## VPt3 (space group Pm-3m), (111) surface, 9.1 Å film
PBE results
WF: 5.23 eV

## LiNb2O5 (space group Pmmn, No. 59), (010) surface, film thickness 12.1 Å
r2SCAN results
WF: 3.14 eV